| compound | theory | remark | segregation energy from the same defect in bulk NiAl (negative if bound) [eV] |
|---|---|---|---|
| diffusion of the pair of substitutional Ta and a vacancy on Ni sites along the Σ5 (310)[001] symmetric tilt grain boundary in CsCl-type NiAl | DFT (r2SCAN) | not checked against measurements | -2.30 |